First-principles data

| Compound | Case | Method | Remark | ¹⁷O C_Q [MHz] |
|---|---|---|---|---|
| low-density non-crystalline InGaZnO4 (mass density 5.24 g/cm³) | O atom (bonded to 2 Ga and 1 Zn at 1.83 to 1.93 Å), undefected host, quenched structure no. 8 | r2SCAN with semicore states | such values missed their lab check; a learned potential made the glass | 4.39 |